We ran rVV10 on Sn5Te6 (C2/m) and found that its DOS within ~0.4 eV of EF is 0.529 states/eV per atom. When Ga2Sn2Bi (P4/mbm) is calculated with DFT (LDA), the computed band gap is 0.00 eV. When BaN3Br (P21/m) is calculated with RS-DDH, the computed band gap is 6.27 eV. We ran r2SCAN+rVV10 on a (100)-oriented surface of Mg3MnO4 (I4/mmm) (6.4 Å slab) (remark: not the ground state) and found that its computed band gap is 0.65 eV. We ran r2SCAN+SOC on WHg2TlF6 (Immm) and found that its DOS within ~0.4 eV of EF is 0.595 states/eV per atom. When a neutral vacancy on the Fe sublattice (VFe) (site 1 of 4) in ordered W0.25Mo0.75Fe2 (P3m1) (calculated in a cell of 36 atoms) is calculated with r2SCAN+rVV10, the DOS within ~0.4 eV of EF is 0.790 states/eV per atom, the electron spin polarization in an energy window around EF is -2.25 %, the net spin magnetization integrated over the cell is 60.44 Bohr magnetons and the maximum local spin moment is 2.865 Bohr magnetons. We ran DFT-r2SCAN on Sc substituting for Zr (13-fold site) in Zr6CoSn2 (P-62m) (1 in 18) and found that its DOS within ~0.4 eV of EF is 0.970 states/eV per atom. We ran DFT (LDA) on a (10-10)-oriented surface of Cs2SnHgBr6 (R-3) (9.2 Å slab) (remark: doubtful: the cells may differ in a second way, such as a distortion that only some of them made, so their differences needn't come from the stated change) and found that its computed band gap is 2.20 eV. When a Zn dopant on an In site (ZnIn) in ordered MgIn0.5Ga0.5 (P4/mmm) (doped with 8.33% zinc) is calculated with DFT-PBEsol (remark: doubtful), the DOS within ~0.4 eV of EF is 0.352 states/eV per atom. We ran PET-OMat-S (machine-learned potential) on the (001) surface of CaLa4N4 (I4/m) (10.5 Å film) and found that its E_surf is 0.36 J m-2. When Y2ZrAs3 (I4/mmm) is calculated with DFT-PBEsol, the V/N is 22.2 Å³/atom. We ran r2SCAN+D3(BJ)+SOC on Ga substituting for Sn (site 2 of 2) in ZrNbSn2S8 (Pm) (1 in 8) (remark: doubtful: it includes the strain energy of another functional's geometry) and found that its substitution energy E_sub is -0.40 eV. When a (110)-oriented surface of MnP-type PtSi (6.1 Å slab) is calculated with DFT-r2SCAN, the E_surf is 1.55 J m-2. We ran PET-MAD-S 1.6 (machine-learned potential) on a (001)-oriented surface of Ta2Nb2Ru (I4/mmm) (16.3 Å slab) and found that its E_surf is 2.72 J m-2. We ran r2SCAN+rVV10 on a (100)-oriented surface of LaVNiP2 (I-4m2) (7.6 Å slab) (remark: doubtful: it includes the strain energy of another functional's geometry) and found that its E_surf is 1.45 J m-2. We ran DFT-HSE06 on C54 TiSi2 (Fddd) and found that its DOS within ~0.4 eV of EF is 0.275 states/eV per atom. When a neutral vacancy on the vanadium sublattice (v_{V}) in Hf3VC4 (Pm-3m) (calculated in a cell of 32 atoms) is calculated with DFT-r2SCAN, the average outward relaxation of the first-neighbor shell around the defect is 0.207 angstrom and the largest displacement magnitude among host-lattice atoms is 0.207 angstrom. We ran DFT-HSE06 on a (110)-oriented surface of Y5Pd4Ga (P4/mmm) (4.9 Å slab) and found that its DOS within ~0.2 eV of EF is 0.564 states/eV per atom. We ran DFT (LDA) on the (100) surface of IrPdGe2 (Pmn21) (10.9 Å film) and found that its work function φ is 4.91 eV. When a Ca dopant on a Sr site (CaSr) in SrCu2O3 (Pmmn) (substitution level 1/8) is calculated with DFT-HSE06, the DOS within ~0.4 eV of EF is 0.237 states/eV per atom. When BaSr3SeTe3 (Amm2) is calculated with DFT-PBEsol, the hole conductivity effective mass (directional harmonic mean) is 0.388 m_0, the isotropic shear modulus μ (Hill approximation) is 21.88 GPa, the Hill-averaged Young's modulus is 54.73 GPa, the energy relative to the composition-weighted average of Ba4SeTe3 and Sr4SeTe3 in their Cmmm forms is 4.505 meV per atom, the Poisson's ratio νH in the Hill approximation is 0.251 and the longitudinal wave velocity of the polycrystalline aggregate is 3.635 km s⁻¹. When a neutral Li interstitial in Ba3InS4Cl (I4/mcm) (36-atom cell) is calculated with DFT-r2SCAN, the net spin magnetization integrated over the cell is 1 Bohr magnetons and the maximum local spin moment is 0.154 Bohr magnetons. When neutral interstitial H (H_{i}) in KInW2O8 (P-3m1) (calculated in a cell of 36 atoms) is calculated with DD-r2SCANH (remark: doubtful: the result may have an error that comes from the set-up or the analysis), the maximum local spin moment is 0.403 Bohr magnetons. We ran r2SCAN+D3(BJ) on a (11-20)-oriented surface of BaIrAlO6 (P312) (5.1 Å slab) and found that its CBM depth below vacuum is 5.01 eV.